Simulation summary

| Formula | Symmetry | Theory | Real part of the refractive index for E ∥ a at 589 nm | Index of refraction for b-polarized light (589 nm) | Refractive index along the c axis at 589 nm |
|---|---|---|---|---|---|
| lanthanum oxycarbonate | Cmcm | r2SCAN shifted to the HSE06 gap | 1.83 | 1.92 | 1.91 |